DFT results

Compound; Case; Theory; Remark; Result
amorphous SiO₂ with 4.1 OH/nm²; "reaction O-H* + HfCp2Cl2 → O-Hf(C5H5)Cl2* + CpH (HfCp2Cl2 = dichlorobis(cyclopentadienyl)hafnium) at a full inhibitor layer of acetic acid (bound by AcOH + OH* → C2H3O2* + H2O; 3.4 per nm²), in-plane cell area 1.45 nm²"; r2SCAN+rVV10; "a spectator ligand has slipped on or left its metal; one patch of a glass that a learned potential made; the slab has a lower form"; "reacting H-C distance at the transition state 1.32 Å; reacting Hf-O distance at the transition state 2.43 Å; reacting O-H distance at the transition state 1.35 Å; reacting Hf-C distance at the transition state (shortest of 5) 2.50 Å; reacting Hf-C distance at the transition state (longest of 5) 2.66 Å"
a-Si₃N₄ with an areal density of 4.3 per nm² for NH₂ and 4.3 per nm² for NH; "reaction N-H* + Ru(EtCp)2 → N-Ru(EtCp)* + EtCpH (Ru(EtCp)2 = bis(ethylcyclopentadienyl)ruthenium) at a full inhibitor layer of 1,2,4-triazole (bound by triazole + NH2* → C2H2N3* + NH3; 3.4 per nm²), in-plane cell area 1.16 nm²"; r2SCAN+rVV10; "one patch of a glass that a learned potential made; the slab has a lower form"; "reacting H-C distance at the transition state 1.44 Å; reacting Ru-N distance at the transition state 2.43 Å; reacting N-H distance at the transition state 1.34 Å; reacting Ru-C distance at the transition state (shortest of 5) 2.41 Å; reacting Ru-C distance at the transition state (longest of 5) 3.61 Å"